Relaxed structures from a DFT study of the fcc Cu(111) / 12 B atoms per nm² / fcc Cu(111) junction

They can include metastable forms and reference structures, such as a clean host or a free molecule. Learned potentials proposed many of the starting structures, and made any amorphous part.

The stack (B8Cu129), relaxed in r2SCAN under constraints:
137
Lattice="8.7585 0 0 -4.3793 7.5851 0 0 0 34" pbc="T T F"
Cu 2.92 0 6.5
Cu 7.299 0 6.5
Cu 0.73 1.264 6.5
Cu 5.109 1.264 6.5
Cu -1.46 2.528 6.5
Cu 2.92 2.528 6.5
Cu 0.73 3.793 6.5
Cu 5.109 3.793 6.5
Cu -1.46 5.057 6.5
Cu 2.92 5.057 6.5
Cu -3.649 6.321 6.5
Cu 0.73 6.321 6.5
Cu 1.46 0 8.564
Cu 5.839 0 8.564
Cu -0.73 1.264 8.564
Cu 3.649 1.264 8.564
Cu 1.46 2.528 8.564
Cu 5.839 2.528 8.564
Cu -0.73 3.793 8.564
Cu 3.649 3.793 8.564
Cu -2.92 5.057 8.564
Cu 1.46 5.057 8.564
Cu -0.73 6.321 8.564
Cu 3.649 6.321 8.564
Cu 4.38 0.003 10.614
Cu 2.183 1.264 10.614
Cu 6.583 1.263 10.625
Cu 0.011 2.522 10.627
Cu 4.39 2.53 10.607
Cu -2.181 3.788 10.622
Cu 2.197 3.808 10.599
Cu 0.001 5.069 10.619
Cu 4.389 5.061 10.633
Cu -2.2 6.318 10.621
Cu 2.194 6.332 10.635
Cu -4.378 7.582 10.649
Cu 2.921 2.544 12.63
Cu 0.746 3.816 12.648
Cu 7.307 0.013 12.749
Cu 0.73 1.242 12.725
Cu 5.134 1.265 12.658
Cu -1.43 2.53 12.7
Cu 5.125 3.793 12.692
Cu -1.467 5.072 12.677
Cu 2.931 5.064 12.682
Cu 0.745 6.343 12.705
Cu -1.477 7.575 12.659
Cu -3.642 6.316 12.751
Cu 3.627 1.26 14.597
Cu 1.427 2.543 14.672
Cu 5.875 2.556 14.733
Cu 3.624 3.782 14.724
Cu -0.698 3.889 14.68
Cu -0.697 6.367 14.738
Cu 5.856 0.014 14.842
Cu -2.904 5.039 14.832
Cu 1.467 5.054 14.76
Cu 3.624 6.283 14.787
Cu -0.724 1.286 14.892
Cu -2.932 7.569 14.877
B 4.755 1.621 16.264
B 0.895 1.531 16.43
B 3.702 0.257 16.61
B 6.429 1.567 16.588
Cu 2.816 2.327 16.795
Cu -1.656 3.6 16.91
Cu 0.683 3.559 16.885
Cu 4.831 3.599 16.883
Cu 2.75 4.785 16.916
Cu -1.661 5.971 16.914
Cu 4.828 5.974 16.936
Cu 0.678 6.01 16.953
Cu 2.814 7.246 17.033
B 2.049 0.421 17.24
B -0.673 1.731 17.213
B 5.27 0.454 17.394
B 0.375 0.365 17.562
Cu 3.641 0.693 18.932
Cu 5.827 2.009 18.936
Cu 1.482 1.974 18.991
Cu 3.62 3.291 19.031
Cu 5.841 4.528 18.988
Cu -0.683 3.213 19.087
Cu 1.461 4.53 19.07
Cu 3.617 5.798 19.096
Cu -2.895 7.005 19.091
Cu 8.008 0.74 19.23
Cu -0.717 5.686 19.152
Cu 1.418 7.048 19.16
Cu 2.187 0.715 21.105
Cu 4.372 1.967 21.055
Cu 2.184 3.234 21.107
Cu 6.559 3.231 21.083
Cu 4.375 4.499 21.107
Cu -2.213 5.752 21.139
Cu 6.543 0.728 21.177
Cu 0.016 1.988 21.176
Cu 0.008 4.494 21.17
Cu 2.178 5.778 21.158
Cu -0.041 7.035 21.156
Cu 4.371 7.018 21.185
Cu 0.733 0.711 23.21
Cu 5.093 0.718 23.202
Cu 2.92 1.974 23.18
Cu 7.296 1.983 23.211
Cu 0.738 3.244 23.218
Cu 5.105 3.23 23.171
Cu -1.468 4.497 23.196
Cu 2.918 4.501 23.191
Cu 0.722 5.774 23.214
Cu 5.102 5.753 23.213
Cu -1.477 7.031 23.207
Cu 2.912 7.037 23.225
Cu 3.65 0.712 25.261
Cu 8.029 0.712 25.261
Cu 1.46 1.976 25.261
Cu 5.839 1.976 25.261
Cu -0.73 3.24 25.261
Cu 3.65 3.24 25.261
Cu 1.46 4.505 25.261
Cu 5.839 4.505 25.261
Cu -0.73 5.769 25.261
Cu 3.65 5.769 25.261
Cu -2.919 7.033 25.261
Cu 1.46 7.033 25.261
Cu 2.19 0.712 27.325
Cu 6.569 0.712 27.325
Cu 0 1.976 27.325
Cu 4.379 1.976 27.325
Cu 2.19 3.24 27.325
Cu 6.569 3.24 27.325
Cu 0 4.505 27.325
Cu 4.379 4.505 27.325
Cu -2.189 5.769 27.325
Cu 2.19 5.769 27.325
Cu 0 7.033 27.325
Cu 4.379 7.033 27.325

The stack (B8Cu115), relaxed in r2SCAN under constraints:
123
Lattice="8.7585 0 0 -4.3793 7.5851 0 0 0 34" pbc="T T F"
Cu 2.92 0 6.5
Cu 7.299 0 6.5
Cu 0.73 1.264 6.5
Cu 5.109 1.264 6.5
Cu -1.46 2.528 6.5
Cu 2.92 2.528 6.5
Cu 0.73 3.793 6.5
Cu 5.109 3.793 6.5
Cu -1.46 5.057 6.5
Cu 2.92 5.057 6.5
Cu -3.649 6.321 6.5
Cu 0.73 6.321 6.5
Cu 1.46 0 8.564
Cu 5.839 0 8.564
Cu -0.73 1.264 8.564
Cu 3.649 1.264 8.564
Cu 1.46 2.528 8.564
Cu 5.839 2.528 8.564
Cu -0.73 3.793 8.564
Cu 3.649 3.793 8.564
Cu -2.92 5.057 8.564
Cu 1.46 5.057 8.564
Cu -0.73 6.321 8.564
Cu 3.649 6.321 8.564
Cu 0.02 0.01 10.594
Cu 2.205 1.26 10.629
Cu 6.572 1.265 10.581
Cu 0 2.535 10.633
Cu 4.383 2.537 10.631
Cu -2.191 3.803 10.632
Cu 4.383 5.057 10.615
Cu -2.187 6.304 10.616
Cu 2.196 6.322 10.615
Cu 0.007 7.57 10.601
Cu 2.196 3.775 10.659
Cu 0.02 5.046 10.666
Cu 7.339 0.044 12.621
Cu 5.117 1.211 12.63
Cu 7.214 2.494 12.644
Cu -1.435 7.527 12.64
Cu 0.739 1.288 12.687
Cu 2.959 2.48 12.742
Cu 5.098 3.829 12.715
Cu -1.438 5.047 12.739
Cu 2.932 5.099 12.661
Cu -3.657 6.361 12.663
Cu 0.806 6.352 12.722
Cu 0.745 3.736 12.776
B 0.103 5.09 14.346
B 4.115 0.357 14.409
B 1.722 2.341 14.553
B -1.149 6.275 14.606
Cu 1.616 0.164 14.724
Cu -0.736 1.274 14.714
Cu 5.438 2.385 14.736
Cu 3.561 6.422 14.709
Cu -1.236 3.603 14.791
Cu 3.384 3.915 14.769
Cu 5.699 5.206 14.775
B 1.733 5.351 14.943
B 3.295 1.735 14.957
B 0.922 3.736 15.049
B 0.571 6.62 15.035
Cu 4.224 0.291 16.652
Cu -0.211 5.245 16.711
Cu 2.011 6.604 16.693
Cu -0.091 0.168 16.791
Cu 2.025 1.545 16.757
Cu 6.511 1.496 16.787
Cu -0.13 2.742 16.804
Cu 4.205 2.75 16.841
Cu 4.225 5.268 16.842
Cu -2.318 6.488 16.795
Cu 6.341 3.955 16.879
Cu 2.017 4.092 16.863
Cu 2.77 0.238 18.801
Cu 7.154 0.205 18.821
Cu 4.966 1.469 18.825
Cu 0.558 6.548 18.769
Cu 0.58 1.482 18.853
Cu 7.144 2.738 18.893
Cu 2.748 2.764 18.87
Cu 0.557 4.022 18.864
Cu 4.933 4.007 18.908
Cu -1.612 5.27 18.857
Cu 2.76 5.304 18.878
Cu 4.975 6.537 18.875
Cu 1.322 0.222 20.914
Cu 5.688 0.209 20.895
Cu 3.5 1.483 20.905
Cu 7.879 1.473 20.917
Cu 5.681 2.736 20.927
Cu 1.303 2.75 20.927
Cu -0.884 4.013 20.93
Cu 3.489 4.015 20.938
Cu 1.299 5.286 20.909
Cu 5.694 5.277 20.932
Cu -0.876 6.548 20.896
Cu 3.505 6.546 20.925
Cu 4.231 0.218 22.975
Cu 8.61 0.218 22.975
Cu 2.041 1.482 22.975
Cu 6.421 1.482 22.975
Cu -0.148 2.746 22.975
Cu 4.231 2.746 22.975
Cu 2.041 4.011 22.975
Cu 6.421 4.011 22.975
Cu -0.148 5.275 22.975
Cu 4.231 5.275 22.975
Cu -2.338 6.539 22.975
Cu 2.041 6.539 22.975
Cu 2.771 0.218 25.039
Cu 7.151 0.218 25.039
Cu 0.582 1.482 25.039
Cu 4.961 1.482 25.039
Cu 2.771 2.746 25.039
Cu 7.151 2.746 25.039
Cu 0.582 4.011 25.039
Cu 4.961 4.011 25.039
Cu -1.608 5.275 25.039
Cu 2.771 5.275 25.039
Cu 0.582 6.539 25.039
Cu 4.961 6.539 25.039

The stack (B8Cu127), relaxed in r2SCAN under constraints:
135
Lattice="8.7585 0 0 -4.3793 7.5851 0 0 0 34" pbc="T T F"
Cu 2.92 0 6.5
Cu 7.299 0 6.5
Cu 0.73 1.264 6.5
Cu 5.109 1.264 6.5
Cu -1.46 2.528 6.5
Cu 2.92 2.528 6.5
Cu 0.73 3.793 6.5
Cu 5.109 3.793 6.5
Cu -1.46 5.057 6.5
Cu 2.92 5.057 6.5
Cu -3.649 6.321 6.5
Cu 0.73 6.321 6.5
Cu 1.46 0 8.564
Cu 5.839 0 8.564
Cu -0.73 1.264 8.564
Cu 3.649 1.264 8.564
Cu 1.46 2.528 8.564
Cu 5.839 2.528 8.564
Cu -0.73 3.793 8.564
Cu 3.649 3.793 8.564
Cu -2.92 5.057 8.564
Cu 1.46 5.057 8.564
Cu -0.73 6.321 8.564
Cu 3.649 6.321 8.564
Cu -0.001 0.004 10.616
Cu 2.201 1.261 10.621
Cu 6.571 1.258 10.608
Cu 0.014 2.535 10.607
Cu 4.387 2.523 10.609
Cu -2.19 3.802 10.599
Cu 2.201 3.798 10.63
Cu 0.002 5.061 10.635
Cu 4.369 5.068 10.623
Cu -2.194 6.322 10.622
Cu 2.182 6.315 10.641
Cu 0 7.577 10.631
Cu -1.452 2.54 12.617
Cu 5.102 3.808 12.643
Cu 0.747 1.274 12.67
Cu 5.119 1.254 12.679
Cu 2.94 2.529 12.669
Cu 0.76 3.805 12.693
Cu -1.464 5.053 12.689
Cu 0.72 6.321 12.744
Cu 5.095 6.333 12.69
Cu -1.465 7.567 12.705
Cu 2.916 7.565 12.681
Cu 2.92 5.073 12.751
Cu 8.006 1.263 14.629
Cu 3.635 1.263 14.716
Cu 1.489 2.524 14.748
Cu 5.836 2.583 14.654
Cu -0.686 3.737 14.692
Cu 5.832 5.064 14.731
Cu 5.85 0.018 14.801
Cu 3.656 3.784 14.751
Cu -0.772 6.272 14.82
Cu -2.954 7.582 14.753
Cu 1.495 5.091 14.869
Cu 3.655 6.346 14.875
B 6.736 1.742 16.341
B 0.575 6.552 16.432
B 7.619 0.304 16.549
B -2.654 6.262 16.568
Cu 0.055 2.158 16.807
Cu 4.651 2.23 16.817
Cu 2.386 3.433 16.837
Cu -2.118 3.776 16.794
Cu 4.426 4.897 16.82
Cu 2.295 0.903 16.855
Cu 0.226 4.595 16.866
B -4.04 7.208 16.946
B 5.964 0.224 17.097
B -1.027 6.363 17.105
B 4.269 0.225 17.397
Cu 3.101 7.341 18.678
Cu -3.48 6.123 18.804
Cu 0.915 6.111 18.784
Cu 0.848 1.041 18.908
Cu 3.089 2.285 18.901
Cu -1.358 2.4 18.851
Cu 0.895 3.516 18.91
Cu 5.222 3.63 18.91
Cu 3.035 4.8 18.873
Cu -1.28 4.888 18.878
Cu 5.309 1.076 19
Cu -1.31 7.383 19.037
Cu 8.13 1.055 20.896
Cu -0.588 3.578 20.95
Cu 1.593 4.845 20.922
Cu -2.767 4.876 20.933
Cu 3.792 6.119 20.876
Cu 1.623 7.349 20.924
Cu 3.799 1.069 21.02
Cu 1.6 2.297 20.964
Cu 5.979 2.349 20.97
Cu 3.783 3.586 20.964
Cu -0.567 6.104 20.981
Cu -2.799 7.372 20.97
Cu 2.325 1.052 23.035
Cu 6.706 1.056 23.008
Cu 0.134 2.312 23.005
Cu 4.526 2.335 23.037
Cu -2.046 3.597 23.015
Cu 2.327 3.587 23.011
Cu 0.147 4.841 23.017
Cu 4.521 4.862 22.995
Cu -2.044 6.118 23.026
Cu 2.337 6.109 22.997
Cu -4.253 7.381 22.998
Cu 0.155 7.375 23.025
Cu 0.873 1.06 25.069
Cu 5.253 1.06 25.069
Cu -1.316 2.324 25.069
Cu 3.063 2.324 25.069
Cu 0.873 3.589 25.069
Cu 5.253 3.589 25.069
Cu -1.316 4.853 25.069
Cu 3.063 4.853 25.069
Cu -3.506 6.117 25.069
Cu 0.873 6.117 25.069
Cu -1.316 7.381 25.069
Cu 3.063 7.381 25.069
Cu -0.586 1.06 27.134
Cu 3.793 1.06 27.134
Cu 1.603 2.324 27.134
Cu 5.982 2.324 27.134
Cu -0.586 3.589 27.134
Cu 3.793 3.589 27.134
Cu -2.776 4.853 27.134
Cu 1.603 4.853 27.134
Cu -0.586 6.117 27.134
Cu 3.793 6.117 27.134
Cu -2.776 7.381 27.134
Cu 1.603 7.381 27.134

The stack (B8Cu129), relaxed in r2SCAN under constraints:
137
Lattice="8.7585 0 0 -4.3793 7.5851 0 0 0 34" pbc="T T F"
Cu 2.92 0 6.5
Cu 7.299 0 6.5
Cu 0.73 1.264 6.5
Cu 5.109 1.264 6.5
Cu -1.46 2.528 6.5
Cu 2.92 2.528 6.5
Cu 0.73 3.793 6.5
Cu 5.109 3.793 6.5
Cu -1.46 5.057 6.5
Cu 2.92 5.057 6.5
Cu -3.649 6.321 6.5
Cu 0.73 6.321 6.5
Cu 1.46 0 8.564
Cu 5.839 0 8.564
Cu -0.73 1.264 8.564
Cu 3.649 1.264 8.564
Cu 1.46 2.528 8.564
Cu 5.839 2.528 8.564
Cu -0.73 3.793 8.564
Cu 3.649 3.793 8.564
Cu -2.92 5.057 8.564
Cu 1.46 5.057 8.564
Cu -0.73 6.321 8.564
Cu 3.649 6.321 8.564
Cu 0 0.007 10.63
Cu 4.389 0.008 10.615
Cu 2.189 1.285 10.615
Cu 6.568 1.255 10.641
Cu -0.003 2.537 10.606
Cu 4.386 2.524 10.648
Cu 2.201 3.796 10.619
Cu 6.565 3.795 10.605
Cu 0.008 5.069 10.608
Cu 4.39 5.055 10.626
Cu -2.194 6.33 10.603
Cu 2.206 6.322 10.628
Cu 2.911 0.029 12.631
Cu -1.458 5.064 12.637
Cu 0.723 1.295 12.678
Cu -1.466 2.541 12.661
Cu 2.929 2.542 12.722
Cu 0.742 3.802 12.654
Cu 5.124 3.795 12.712
Cu 2.947 5.04 12.691
Cu -3.647 6.321 12.686
Cu 0.771 6.341 12.677
Cu 2.925 7.576 12.736
Cu 5.114 1.239 12.753
Cu -0.691 6.413 14.602
Cu 1.367 0.026 14.7
Cu -0.741 1.302 14.723
Cu -0.715 3.817 14.696
Cu 1.512 5.068 14.706
Cu 3.599 1.27 14.782
Cu 5.838 2.542 14.752
Cu 1.45 2.554 14.777
Cu 3.706 3.766 14.833
Cu -2.895 5.077 14.802
Cu 3.642 6.271 14.783
Cu 5.886 0.046 15.008
B -1.035 5.235 16.239
B -2.053 6.616 16.22
B 6.728 1.556 16.423
B 0.516 4.446 16.39
Cu 8.169 0.029 16.927
Cu 2.1 1.068 16.864
Cu 4.479 2.132 16.945
Cu -0.046 2.446 16.871
Cu 2.322 3.48 16.927
Cu 6.427 3.554 16.927
Cu 4.341 4.978 16.971
Cu 1.986 5.91 16.999
Cu -0.138 7.242 16.958
B 6.094 0.413 17.464
B -3.154 6.889 17.514
B -2.135 5.521 17.579
B -0.513 4.561 17.738
Cu 7.072 1.972 18.842
Cu 0.59 0.806 18.999
Cu 2.766 2.082 19.047
Cu 4.889 0.775 19.133
Cu 0.548 3.321 19.101
Cu 4.897 3.345 19.088
Cu 2.76 4.588 19.131
Cu 0.528 5.829 19.144
Cu -1.642 7.118 19.12
Cu 2.702 7.068 19.14
Cu 4.919 5.86 19.194
Cu -1.692 4.511 19.345
Cu 7.858 0.803 21.105
Cu 1.285 2.051 21.13
Cu 5.681 2.072 21.119
Cu 3.467 0.802 21.177
Cu -0.901 3.275 21.226
Cu 3.459 3.313 21.175
Cu 1.27 4.584 21.195
Cu -0.918 5.873 21.248
Cu 3.448 5.853 21.208
Cu -3.11 7.128 21.201
Cu 1.27 7.123 21.209
Cu 5.615 4.582 21.267
Cu 2.014 0.8 23.245
Cu 6.401 0.808 23.231
Cu -0.167 2.045 23.248
Cu 4.213 2.065 23.234
Cu 2.006 3.317 23.243
Cu 4.192 7.123 23.247
Cu 6.391 3.314 23.265
Cu -0.183 4.582 23.266
Cu 4.177 4.586 23.274
Cu -2.378 5.859 23.278
Cu 2 5.854 23.262
Cu -0.178 7.129 23.272
Cu 0.553 0.8 25.312
Cu 4.932 0.8 25.312
Cu 2.743 2.064 25.312
Cu 7.122 2.064 25.312
Cu 0.553 3.329 25.312
Cu 4.932 3.329 25.312
Cu -1.637 4.593 25.312
Cu 2.743 4.593 25.312
Cu 0.553 5.857 25.312
Cu 4.932 5.857 25.312
Cu -1.637 7.121 25.312
Cu 2.743 7.121 25.312
Cu 3.473 0.8 27.376
Cu 7.852 0.8 27.376
Cu 1.283 2.064 27.376
Cu 5.662 2.064 27.376
Cu -0.907 3.329 27.376
Cu 3.473 3.329 27.376
Cu 1.283 4.593 27.376
Cu 5.662 4.593 27.376
Cu -0.907 5.857 27.376
Cu 3.473 5.857 27.376
Cu -3.096 7.121 27.376
Cu 1.283 7.121 27.376

The stack (B8Cu127), relaxed in r2SCAN under constraints:
135
Lattice="8.7585 0 0 -4.3793 7.5851 0 0 0 34" pbc="T T F"
Cu 2.92 0 6.5
Cu 7.299 0 6.5
Cu 0.73 1.264 6.5
Cu 5.109 1.264 6.5
Cu -1.46 2.528 6.5
Cu 2.92 2.528 6.5
Cu 0.73 3.793 6.5
Cu 5.109 3.793 6.5
Cu -1.46 5.057 6.5
Cu 2.92 5.057 6.5
Cu -3.649 6.321 6.5
Cu 0.73 6.321 6.5
Cu 1.46 0 8.564
Cu 5.839 0 8.564
Cu -0.73 1.264 8.564
Cu 3.649 1.264 8.564
Cu 1.46 2.528 8.564
Cu 5.839 2.528 8.564
Cu -0.73 3.793 8.564
Cu 3.649 3.793 8.564
Cu -2.92 5.057 8.564
Cu 1.46 5.057 8.564
Cu -0.73 6.321 8.564
Cu 3.649 6.321 8.564
Cu 0.005 0.003 10.621
Cu 2.201 1.265 10.633
Cu 6.569 1.261 10.602
Cu 0.015 2.529 10.613
Cu 4.389 2.527 10.61
Cu -2.184 3.796 10.608
Cu 2.201 3.794 10.617
Cu 0 5.06 10.623
Cu 4.38 5.069 10.62
Cu -2.187 6.324 10.629
Cu 2.185 6.321 10.63
Cu -0.007 7.581 10.628
Cu -1.445 2.521 12.636
Cu 0.743 1.258 12.696
Cu 5.119 1.259 12.671
Cu 2.949 2.54 12.681
Cu 0.761 3.794 12.673
Cu 5.109 3.819 12.651
Cu -1.455 5.05 12.694
Cu 2.936 5.08 12.704
Cu 0.723 6.323 12.704
Cu 5.097 6.333 12.701
Cu -1.473 7.574 12.731
Cu 2.932 7.568 12.678
Cu 5.856 0.017 14.721
Cu 8.011 1.233 14.68
Cu 3.649 1.277 14.742
Cu 1.511 2.508 14.744
Cu 5.849 2.6 14.66
Cu -0.665 3.739 14.699
Cu 3.673 3.832 14.743
Cu -2.925 5.082 14.724
Cu 1.498 5.059 14.729
Cu -0.777 6.29 14.82
Cu -3.025 7.548 14.801
B 6.788 1.839 16.348
B 0.544 6.739 16.395
B -2.627 6.308 16.571
Cu 2.514 6.098 16.728
B 7.711 0.512 16.795
Cu 0.1 2.316 16.809
Cu 4.689 2.333 16.841
Cu 2.416 3.519 16.82
Cu -2.036 3.867 16.798
Cu 0.29 4.743 16.848
Cu 4.548 4.889 16.838
Cu 2.3 0.991 16.854
B -4.03 7.212 16.968
B 5.949 0.419 17.088
B -1.007 6.465 17.109
B 4.258 0.35 17.451
Cu -3.485 6.176 18.85
Cu 0.835 1.093 18.902
Cu 3.089 2.334 18.905
Cu -1.345 2.427 18.86
Cu 0.9 3.585 18.918
Cu -1.272 4.936 18.896
Cu 3.059 4.855 18.896
Cu 0.891 6.165 18.882
Cu 3.069 7.417 18.871
Cu 5.26 3.674 18.955
Cu 5.291 1.137 19.063
Cu -1.322 7.431 19.059
Cu 3.798 6.158 20.947
Cu -0.613 1.116 20.953
Cu 1.606 2.354 20.972
Cu 5.996 2.401 21.016
Cu -0.579 3.634 20.968
Cu 3.794 3.632 20.983
Cu -2.759 4.932 20.969
Cu 1.607 4.895 20.961
Cu -0.569 6.16 21.018
Cu -2.801 7.431 20.997
Cu 1.619 7.409 21.003
Cu 3.793 1.121 21.059
Cu 0.145 2.37 23.038
Cu 2.338 3.636 23.043
Cu 4.532 4.907 23.037
Cu 2.344 6.158 23.048
Cu -4.244 7.433 23.042
Cu 2.327 1.108 23.068
Cu 6.717 1.11 23.059
Cu 4.534 2.386 23.071
Cu -2.034 3.652 23.051
Cu 0.156 4.895 23.051
Cu -2.04 6.173 23.061
Cu 0.156 7.429 23.07
Cu 0.884 1.113 25.109
Cu 5.263 1.113 25.109
Cu -1.306 2.377 25.109
Cu 3.073 2.377 25.109
Cu 0.884 3.641 25.109
Cu 5.263 3.641 25.109
Cu -1.306 4.905 25.109
Cu 3.073 4.905 25.109
Cu -3.496 6.169 25.109
Cu 0.884 6.169 25.109
Cu -1.306 7.434 25.109
Cu 3.073 7.434 25.109
Cu -0.576 1.113 27.173
Cu 3.803 1.113 27.173
Cu 1.613 2.377 27.173
Cu 5.993 2.377 27.173
Cu -0.576 3.641 27.173
Cu 3.803 3.641 27.173
Cu -2.766 4.905 27.173
Cu 1.614 4.905 27.173
Cu -0.576 6.169 27.173
Cu 3.803 6.169 27.173
Cu -2.766 7.434 27.173
Cu 1.613 7.434 27.173

The stack (B8Cu128), relaxed in r2SCAN under constraints:
136
Lattice="8.7585 0 0 -4.3793 7.5851 0 0 0 34" pbc="T T F"
Cu 2.92 0 6.5
Cu 7.299 0 6.5
Cu 0.73 1.264 6.5
Cu 5.109 1.264 6.5
Cu -1.46 2.528 6.5
Cu 2.92 2.528 6.5
Cu 0.73 3.793 6.5
Cu 5.109 3.793 6.5
Cu -1.46 5.057 6.5
Cu 2.92 5.057 6.5
Cu -3.649 6.321 6.5
Cu 0.73 6.321 6.5
Cu 1.46 0 8.564
Cu 5.839 0 8.564
Cu -0.73 1.264 8.564
Cu 3.649 1.264 8.564
Cu 1.46 2.528 8.564
Cu 5.839 2.528 8.564
Cu -0.73 3.793 8.564
Cu 3.649 3.793 8.564
Cu -2.92 5.057 8.564
Cu 1.46 5.057 8.564
Cu -0.73 6.321 8.564
Cu 3.649 6.321 8.564
Cu 2.196 1.266 10.617
Cu 6.573 1.254 10.612
Cu 0.009 2.524 10.61
Cu 4.388 2.526 10.621
Cu 2.197 3.797 10.619
Cu 6.568 3.791 10.616
Cu -0.003 5.057 10.619
Cu 4.383 5.059 10.634
Cu -2.195 6.318 10.62
Cu 2.198 6.317 10.627
Cu -4.374 7.578 10.633
Cu 0.002 7.581 10.617
Cu -1.447 2.524 12.649
Cu 0.743 1.255 12.683
Cu 5.121 1.251 12.677
Cu 2.934 2.538 12.679
Cu 0.739 3.787 12.663
Cu 5.113 3.8 12.689
Cu -1.468 5.056 12.68
Cu 2.932 5.051 12.717
Cu 0.75 6.313 12.681
Cu 5.105 6.314 12.74
Cu -1.469 7.583 12.667
Cu 2.92 7.576 12.701
Cu -0.729 1.285 14.718
Cu 3.652 1.266 14.695
Cu 1.469 2.511 14.723
Cu 5.863 2.556 14.693
Cu -0.709 3.803 14.701
Cu -0.71 6.326 14.685
Cu 3.675 3.777 14.808
Cu 1.447 4.984 14.754
Cu -2.901 5.059 14.813
Cu 3.601 6.308 14.839
Cu -2.941 7.552 14.797
Cu 1.433 7.579 14.802
B 7.31 0.17 16.412
B 4.279 0.034 16.485
B 6.683 1.768 16.517
B 0.169 0.486 16.553
B -1.528 6.829 16.575
Cu 2.234 1.276 16.793
Cu 4.505 2.259 16.848
Cu -0.025 2.566 16.813
Cu 2.207 3.662 16.856
Cu 6.514 3.676 16.858
Cu 4.367 4.947 16.9
Cu -0.255 5.12 16.876
Cu 2.057 5.997 16.887
B 5.796 0.389 17.145
B -3.116 7.059 17.245
B -2.406 5.577 17.363
Cu 0.683 1.059 18.821
Cu 2.845 7.372 18.839
Cu 2.882 2.341 18.944
Cu 7.223 2.312 18.881
Cu 0.682 3.615 18.916
Cu -1.502 7.356 18.87
Cu 5.047 1.062 19.006
Cu 5.03 3.597 18.99
Cu 2.853 4.838 18.974
Cu 0.697 6.126 19.004
Cu 5.044 6.098 19.028
Cu -1.488 4.8 19.054
Cu 7.977 1.035 20.924
Cu 3.582 1.045 20.996
Cu 1.395 2.308 20.973
Cu 5.793 2.323 21.018
Cu -0.781 3.547 21.028
Cu 3.583 3.578 21.031
Cu 1.388 4.827 21.031
Cu -0.789 6.123 21.019
Cu 3.578 6.112 21.001
Cu -2.974 7.387 20.995
Cu 1.414 7.378 21.023
Cu 5.779 4.839 21.068
Cu 2.134 1.049 23.066
Cu 6.527 1.047 23.067
Cu -0.054 2.296 23.064
Cu 4.327 2.307 23.072
Cu 2.127 3.566 23.078
Cu 6.517 3.572 23.092
Cu -0.065 4.839 23.081
Cu 4.315 4.842 23.088
Cu -2.246 6.114 23.084
Cu 2.131 6.101 23.074
Cu -0.053 7.373 23.079
Cu 4.322 7.371 23.062
Cu 0.677 1.043 25.132
Cu 5.057 1.043 25.132
Cu 2.867 2.307 25.132
Cu 7.246 2.307 25.132
Cu 0.677 3.571 25.132
Cu 5.057 3.571 25.132
Cu -1.512 4.836 25.132
Cu 2.867 4.836 25.132
Cu 0.677 6.1 25.132
Cu 5.057 6.1 25.132
Cu -1.512 7.364 25.132
Cu 2.867 7.364 25.132
Cu 3.597 1.043 27.196
Cu 7.976 1.043 27.196
Cu 1.407 2.307 27.196
Cu 5.787 2.307 27.196
Cu -0.782 3.571 27.196
Cu 3.597 3.571 27.196
Cu 1.407 4.836 27.196
Cu 5.787 4.836 27.196
Cu -0.782 6.1 27.196
Cu 3.597 6.1 27.196
Cu -2.972 7.364 27.196
Cu 1.407 7.364 27.196

One of the parted halves (B8Cu68), relaxed in r2SCAN with the first 24 atoms held:
76
Lattice="8.7585 0 0 -4.3793 7.5851 0 0 0 34" pbc="T T F"
Cu 2.92 0 6.5
Cu 7.299 0 6.5
Cu 0.73 1.264 6.5
Cu 5.109 1.264 6.5
Cu -1.46 2.528 6.5
Cu 2.92 2.528 6.5
Cu 0.73 3.793 6.5
Cu 5.109 3.793 6.5
Cu -1.46 5.057 6.5
Cu 2.92 5.057 6.5
Cu -3.649 6.321 6.5
Cu 0.73 6.321 6.5
Cu 1.46 0 8.564
Cu 5.839 0 8.564
Cu -0.73 1.264 8.564
Cu 3.649 1.264 8.564
Cu 1.46 2.528 8.564
Cu 5.839 2.528 8.564
Cu -0.73 3.793 8.564
Cu 3.649 3.793 8.564
Cu -2.92 5.057 8.564
Cu 1.46 5.057 8.564
Cu -0.73 6.321 8.564
Cu 3.649 6.321 8.564
Cu 0.009 0 10.616
Cu 2.203 1.263 10.617
Cu 6.58 1.265 10.608
Cu 0.011 2.537 10.623
Cu 4.386 2.529 10.619
Cu -2.187 3.794 10.619
Cu 2.194 3.793 10.634
Cu 0.009 5.055 10.635
Cu 4.375 5.054 10.624
Cu -2.184 6.319 10.615
Cu 2.193 6.314 10.626
Cu 0.008 7.577 10.615
Cu 5.123 1.25 12.656
Cu 0.748 1.271 12.67
Cu -1.446 2.524 12.67
Cu 2.94 2.529 12.692
Cu 0.754 3.798 12.73
Cu 5.116 3.798 12.686
Cu -1.442 5.045 12.691
Cu 2.92 5.055 12.731
Cu -3.633 6.31 12.669
Cu 0.742 6.316 12.715
Cu -1.449 7.573 12.676
Cu 2.93 7.573 12.666
Cu 8.021 1.241 14.702
Cu 3.641 1.253 14.724
Cu 5.815 2.507 14.688
Cu -0.71 3.738 14.744
Cu 3.704 6.313 14.735
Cu -2.942 7.582 14.706
Cu 5.838 0.029 14.753
Cu 1.505 2.539 14.764
Cu 3.662 3.806 14.775
Cu -2.851 5.025 14.762
Cu -0.742 6.322 14.76
Cu 1.451 5.115 14.868
B 0.493 6.775 16.549
B 0.027 0.11 16.614
B -3.022 6.668 16.714
B 7.336 0.949 16.752
Cu 0.114 2.381 16.794
Cu 4.245 2.503 16.841
Cu 2.204 3.83 16.818
Cu 4.544 4.94 16.845
B 5.694 0.771 16.872
Cu 2.128 1.081 16.896
Cu 6.609 3.221 16.886
Cu -0.126 4.836 16.916
B -2.15 5.264 16.923
Cu 2.489 6.407 16.877
B -1.229 6.721 16.937
B 4.069 0.548 17.125
